compound  space group  system  theory  result
CrVTe4  Pnma  -  optB88-vdW  crystallographic density D_x 6.65 g/cm^3; density of states at the Fermi level 0.81 per eV per atom
La3AlO  Pm-3m  -  SCAN  crystallographic density D_x 6.01 g/cm^3; density of states at the Fermi level 0.48 per eV per atom
TiTlTe₂  P-3m1, trigonal  -  DFT (r2SCAN)  crystallographic density D_x 7.18 g/cm^3; E_compound − E_competing phases 11 meV/atom; atomisation energy per atom 3.49 eV per atom; density of states at the Fermi level 0.30 per eV per atom
TiGaBa₃N₄  Pnna, orthorhombic  -  DFT (r2SCAN)  crystallographic density D_x 5.83 g/cm^3; E_compound − E_competing phases 111 meV/atom; atomisation energy per atom 4.61 eV per atom; density of states at the Fermi level 0.26 per eV per atom
Zr2Co2NiCuIn2  P-4m2  -  DFT (r2SCAN)  crystallographic density D_x 8.59 g/cm^3; atomisation energy per atom 4.62 eV per atom; density of states at the Fermi level 0.332 per eV per atom
ZrMgAs₂Se₆  Pm, monoclinic  -  r2SCAN+rVV10  crystallographic density D_x 5.07 g/cm^3; E_compound − E_competing phases 49 meV/atom; atomisation energy per atom 3.80 eV per atom
AgInO₅As  C2/m, monoclinic  -  r2SCAN+rVV10  crystallographic density D_x 5.35 g/cm^3; E_compound − E_competing phases 116 meV/atom; atomisation energy per atom 4.07 eV per atom
Ru₂P₂Se  Cmc2₁, orthorhombic  -  r2SCAN+rVV10  crystallographic density D_x 7.30 g/cm^3; E_compound − E_competing phases 220 meV/atom; atomisation energy per atom 5.10 eV per atom; density of states at the Fermi level 0.09 per eV per atom
Cu5AlO3S  P-3m1  -  r2SCAN+rVV10  crystallographic density D_x 5.63 g/cm^3; E_compound − E_competing phases 124 meV/atom; atomisation energy per atom 4.66 eV per atom
PtZnO₂  P4₂/m, tetragonal  -  DFT (r2SCAN)  crystallographic density D_x 9.82 g/cm^3; E_compound − E_competing phases 130 meV/atom; atomisation energy per atom 4.16 eV per atom
LaPtNbO6  P21/m  -  DFT (r2SCAN)  crystallographic density D_x 7.48 g/cm^3; atomisation energy per atom 6.12 eV per atom
BaLaSbO5  P21/c  no spin  DFT (r2SCAN)  crystallographic density D_x 6.75 g/cm^3; atomisation energy per atom 5.51 eV per atom
V2PdAu2  C2/m  -  DFT (r2SCAN)  crystallographic density D_x 12.71 g/cm^3; atomisation energy per atom 4.18 eV per atom; density of states at the Fermi level 0.459 per eV per atom
BiPdCo₂  I4/mmm, tetragonal  -  r2SCAN+rVV10  crystallographic density D_x 11.65 g/cm^3; E_compound − E_competing phases 479 meV/atom; atomisation energy per atom 3.92 eV per atom; density of states at the Fermi level 0.59 per eV per atom
La3Ti2N5  I4/mmm  -  DFT (r2SCAN)  crystallographic density D_x 6.35 g/cm^3; E_compound − E_competing phases 22 meV/atom; atomisation energy per atom 6.18 eV per atom; density of states at the Fermi level 0.39 per eV per atom
NiHgSe₂  P2₁/c, monoclinic  -  r2SCAN+rVV10  crystallographic density D_x 8.35 g/cm^3; E_compound − E_competing phases 96 meV/atom; atomisation energy per atom 3.00 eV per atom; density of states at the Fermi level 0.05 per eV per atom